Computed values

Compound & Space group & Case & Theory & Remark & Result \\
\hline
PtAuBi$_2$ & R$\bar{3}$m, no. 166 & neutral missing Bi atom, supercell of 28 atoms & MS1 & - & density of states within about 0.4 eV of the Fermi level 0.486 states/eV per atom \\
CrRh$_7$ & Fm$\bar{3}$m, no. 225 & neutral missing Cr atom, supercell of 32 atoms & r²SCAN+rVV10 & - & density of states within about 0.4 eV of the Fermi level 1.088 states/eV per atom; spin polarisation near the Fermi level 15.96 %; largest spin moment on one atom 2.848 μB \\
Ta$_2$NbMo$_3$ & P4/mmm, no. 123 & neutral Mo on the Ta site, supercell of 24 atoms & DFT-PBEsol & - & density of states within about 0.4 eV of the Fermi level 0.659 states/eV per atom \\
Nb$_4$ZnC$_2$P & P$\bar{6}$m2, no. 187 & neutral missing P atom, supercell of 32 atoms & DFT-HSE06 & - & density of states within about 0.4 eV of the Fermi level 0.297 states/eV per atom \\
PuRu$_2$Si$_2$ & I4/mmm, no. 139 & Hf at the Pu position, 1/5 substitution & DFT-HSE06 & - & density of states within about 0.4 eV of the Fermi level 0.366 states/eV per atom; spin polarisation near the Fermi level -4.93 %; net spin moment of the cell 20.31 μB; largest spin moment on one atom 4.812 μB \\
CoNi$_{14}$Cu & Amm2, no. 38 & neutral Cu on the Ni site (site 6 of 7), supercell of 48 atoms & DFT-PBEsol & - & density of states within about 0.4 eV of the Fermi level 1.468 states/eV per atom; spin polarisation near the Fermi level -64.07 %; net spin moment of the cell 29.52 μB; largest spin moment on one atom 1.751 μB \\
Mg$_{12}$PdIn$_3$ & P4/mmm, no. 123 & neutral missing Mg atom (site 2 of 5), supercell of 32 atoms & vdW-DF-C09 & - & density of states within about 0.4 eV of the Fermi level 0.420 states/eV per atom \\
ScHfPt$_4$Si$_2$ & Amm2, no. 38 & - & rMS-RPBEl & - & density of states within about 0.4 eV of the Fermi level 0.321 states/eV per atom \\
La$_9$Co$_2$Sn$_3$ & P$\bar{3}$m1, no. 164 & - & DFT-PBEsol & - & density of states within about 0.4 eV of the Fermi level 0.860 states/eV per atom \\
Sc$_3$S$_4$ & Cmmm, no. 65 & P at the S position (4-fold site), 6.25% P doping & BEEF-vdW & - & density of states within about 0.4 eV of the Fermi level 0.264 states/eV per atom \\
Mn$_3$Co$_2$Pt$_3$Ni$_4$ & P4mm, no. 99 & Ag at the Ni position (next to 4 Mn, 4 Ni and 4 Pt), 12.5% Ag doping & DFT-PBEsol & - & density of states within about 0.4 eV of the Fermi level 1.171 states/eV per atom; spin polarisation near the Fermi level 11.75 %; net spin moment of the cell 28.09 μB; largest spin moment on one atom 3.493 μB \\
Sc$_2$CuAl & P4/mmm, no. 123 & - & DFT (LDA) & - & density of states within about 0.4 eV of the Fermi level 0.756 states/eV per atom \\
ZrSnS$_3$Te & P3m1, no. 156 & neutral Li in an interstitial position, supercell of 24 atoms & r²SCAN+D3(BJ) & - & density of states within about 0.4 eV of the Fermi level 0.246 states/eV per atom \\
Ti$_2$InN & P6$_3$/mmc, no. 194 & Se at the N position, 1/8 substitution & DFT-r2SCAN & - & density of states within about 0.4 eV of the Fermi level 0.550 states/eV per atom \\
IrNi$_2$InB & P2/m, no. 10 & - & DFT-r2SCAN & - & density of states within about 0.4 eV of the Fermi level 0.445 states/eV per atom \\
TiPd$_2$Zn & I4/mmm, no. 139 & - & DFT-r2SCAN & doubtful: the average over energy may be far from the value at the Fermi level itself, and can even change the other way & density of states within about 0.4 eV of the Fermi level 0.726 states/eV per atom \\